DFT results

Calculations on Ba₂Pd₅Au₁₂ (space group R3̄m) (temperature: 900) with PET-MAD, by classical dynamics yield a mean linear thermal expansion from 300 K to 900 K in dynamics under a universal potential of 19.5 10⁻⁶/K.